First-principles data

We ran DFT (r2SCAN) on Li₂IrTeSe₅ (P1, no. 1) and found that its density is 5.67 g/cm³, its energy above competing phases is 140 meV/atom, its cohesive energy is 3.29 eV/atom and its states at Fermi level is 0.60 per eV per atom.
We ran DFT (r2SCAN) on the barium strontium arsenide BaSr₅As₃ (P1̄, no. 2) (remark: the magnetic order is undecided) and found that its net magnetic moment is 0.00 μB/atom.
When the ruthenium silver germanide Ru₂AgGe (P1, no. 1) is calculated with DFT (r2SCAN), the net magnetic moment is 0.00 μB/atom.
When the lutetium copper oxide LuCu₇O₁₂ (Im3̄, no. 204) is calculated with r2SCAN+U, the volume is 9.4 Å³/atom.